Simulation summary

r2SCAN predicts that tetragonal LaScSi (No. 139) has an averaged La self-IFC of 82 N/m, an averaged Sc self-IFC of 81 N/m and an averaged Si self-IFC of 83 N/m.